Calculated properties

We ran RPBE//rev-vdW-DF2 on Ni(tmeda) adsorbed on Si-terminated NiSi2(111) precovered with 5.2 Cl per nm² (1.15 nm² cell, tmeda: tetramethylethylenediamine) (remark: the same calculation in rev-vdW-DF2 missed its lab check on clean surfaces) and found that its reaction energy to form it from solid nickel and gaseous CH₄, NH₃ and H₂ is 6.44 eV and its E_ads − E_ads(clean surface), positive if weaker is -0.26 eV.
We ran HISS on interstitial O in the SiO₂/Si(111) interface region (0.7 Å from interface 2 into the Si, 2×Si bonds at Q = 0, 2×Si bonds at Q = -2, EF at Si valence-band top, chemical potential from the isolated O₂ molecule) (remark: one site in one model; its rebonding leaves an atom further out short of a bond; its depth differs with its charge; not checked against measurements) and found that its formation energy of the defect with charge q = -1 is 0.27 eV and its formation energy of the defect with charge q = -2 is 1.98 eV.
When chlorine substituting for oxygen in amorphous gallium zinc oxide with Ga:Zn = 2:1 (mean across sites, EF at CBM, reservoirs ½Cl₂ and ½O₂) is calculated with DFT-r2SCAN (remark: a learned potential made the glass; not checked against measurements), the formation energy at charge +1 is 2.17 eV.
When atomic Si adsorbed on Ru(0001) precovered with 12.6 Si per nm² (1.59 nm² cell) is calculated with optB88-vdW//rev-vdW-DF2 (remark: the same calculation in rev-vdW-DF2 missed its lab check on clean surfaces; the layer has a lower arrangement that the search missed; the search may have missed a lower arrangement of the layer), the ΔE_form (ref. SiH₄(g) and H₂(g)) is -0.67 eV.
We ran optB88-vdW//rev-vdW-DF2 on NH₂/Rh(111) precovered with hfac at a density of 1.3 nm⁻² (1.57 nm² cell, hfac: hexafluoroacetylacetonate) (remark: the same calculation in rev-vdW-DF2 missed its lab check on clean surfaces) and found that its ΔE_form (ref. NH₃(g) and H₂(g)) is -0.72 eV.
We ran rev-vdW-DF2 on adsorbed SiFCH₃ on the Mo–Si-terminated t-MoSi₂(110) surface (t = tetragonal) (remark: this method missed its lab check) and found that its E_form using CH₄, SiH₄, HF and H₂ gases as references is -1.68 eV.
We ran DFT-r2SCAN on extra Ga atom at an interstitial site near the amorphous HfO₂/amorphous InGaZn₄O₇ interface (6.8 Å into the amorphous InGaZn4O7 from interface 1, bonded to 5 O at charge +3, Fermi level at the VBM of amorphous InGaZn4O7, against α-Ga) (remark: one site in one model; includes a wider rearrangement of the stack; the defect moves or rebonds away from this site; not converged with the cell's size; not checked against measurements) and found that its formation energy of the defect with charge q = +3 is -5.35 eV.
When SiH₃ adsorbed on a silicon-terminated Mo₃Si(110) slab precovered with 4.4 chlorine atoms per nm² (lateral cell area: 1.35 nm²) is calculated with r2SCAN+rVV10//rev-vdW-DF2 (remark: the same calculation in rev-vdW-DF2 missed its lab check on clean surfaces), the ΔE_form (ref. SiH₄(g) and H₂(g)) is -1.52 eV and the E_ads − E_ads(clean surface), positive if weaker is -0.20 eV.